Crystal  Symmetry  Case  Method  Remark  Result
In₂Te₂S  R3m  -  PBE+D3(BJ)  doubtful: the result may have an error that comes from the set-up or the analysis  mean distance from the In site to its first shell of neighbours 2.853 Å
GeC₇  P4̄3m  -  PET-OMAD-S+D3(BJ) (machine-learned potential)  -  volume 7 Å³ per atom
NbMo₃C₂N₂  Pmm2  -  PET-MAD-S 1.6 (machine-learned potential)  -  formation energy -0.5 eV per atom
MgZn₆O₇ (magnesium zinc oxide)  C2/m  -  r2SCAN  doubtful: it includes the strain energy of another functional's geometry  formation energy -1.8 eV per atom
Na₂PNO₆  Pm  -  HSE06@PBE  -  calculated smallest direct gap 5.203 eV
Cr₂NCl  P3m1  -  RPBE  doubtful  density of states within about 0.2 eV of the Fermi level 1.246 states/eV per atom; mean Fermi velocity 1.071 10⁵ m/s
ZnTlGaO4  R3m  -  PBE  -  volume 13 Å³ per atom
MoPd₂Co₃Si₃ (molybdenum palladium cobalt silicide)  Amm2  -  MACE-MPA-0 (machine-learned potential)  -  bulk modulus 207 GPa
Ti-Nb-Mo compound TiNbMo₄  P2/m  -  PET-OMAD-S (machine-learned potential)  -  shear modulus (Hill average) 71.81 GPa; Young's modulus (Hill average) 193.7 GPa; Poisson's ratio (Hill average) 0.349; longitudinal speed of sound in a polycrystal 5.766 km/s; transverse speed of sound in a polycrystal 2.780 km/s; elastic Debye temperature 372.1 K
Sn₃Pb₃SeS₂Te₃  Cm  -  LDA  doubtful: it includes the strain energy of another functional's geometry  formation energy -0.4 eV per atom
hexagonal Na3Bi  P63/mmc  -  LDA  -  lowest optical phonon at the zone centre (negative if imaginary) 35.22 cm⁻¹
Rb₂AuInI₆ (rubidium gold indium iodide)  Fm3̄m  -  PBE  -  volume 42 Å³ per atom
Sn₂PNCl₂  -  2D form  HSE06@PBE  doubtful  ionization potential 6.3 eV
YB3O6  Ibam  +2.4% biaxial strain in the (100) plane, other dimensions held  r2SCAN+SOC  -  mean electron effective mass 1.09 electron masses
In₂B₃Al₃N₈  Pm  -  PET-OMat-S (machine-learned potential)  -  formation energy -0.5 eV per atom
Ba₂CoNiTe₄ (barium cobalt nickel telluride)  P4mm  -  SevenNet-l3i5 (machine-learned potential)  without LO-TO splitting  highest zone-center phonon frequency 155 cm⁻¹